Simulation summary

triclinic ScLu$_7$Gd$_8$O$_{24}$ (P-1)
functional: DFT (r2SCAN)
density: 8.90 g/cm³
energy above competing phases: 44 meV/atom
cohesive energy: 7.12 eV/atom

CaIrB (C2/m)
functional: DFT (r2SCAN)
density: 7.90 g/cm³
energy above competing phases: 348 meV/atom
cohesive energy: 5.43 eV/atom
states at Fermi level: 0.56 per eV per atom

B2 ZnY, ISPIN = 1
functional: DFT (r2SCAN)
density: 5.65 g/cm³
cohesive energy: 3.18 eV/atom
states at Fermi level: 0.95 per eV per atom

monoclinic TcSn$_3$Hf$_{12}$O$_{32}$ (C2)
functional: DFT (r2SCAN)
density: 8.88 g/cm³
energy above competing phases: 39 meV/atom
cohesive energy: 7.09 eV/atom